First-principles data

crystal & symmetry & measured & method & effective mass of electrons [m0] \\
\hline
SnO$_2$ & P3$_2$21 & SnO2 (P42/mnm): electron mass 0.3 m_e (density-of-states) & WC & 0.31 \\